Computed values

Formula, Space group, System, Functional, Remark, Principal component of A(¹⁷O) with the smallest absolute value [MHz], Oxygen-17 hyperfine interaction tensor eigenvalue with the middle absolute value [MHz], Largest-magnitude principal value of the ¹⁷O hyperfine tensor [MHz], Core correction A1c to the ¹⁷O Fermi-contact hyperfine coupling [MHz]
quartz (O2Si), P3_221, "point defect Y_{Si}, charge +1, spin 1, about C1 symmetry, nucleus: O with 1 Si at 1.59 Å and 1 Y at 2.06 Å, 2.59 Å from the atom with the most spin", HSE06, "a lower, rearranged state exists", -14.1, -14.9, -27.0, 3.27
monoclinic HfO2, P21/c, "Al on Hf's site next to N on O's site, charge -1, spin 1/2, on the O site with 3 Hf at a mean 2.08 Å, about C1 symmetry, nucleus: O with 3 Hf at 2.03 to 2.14 Å, 2.95 Å from the atom with the most spin", HSE06, this charge is never the stable one, -1.54, -1.79, -12.3, 2.80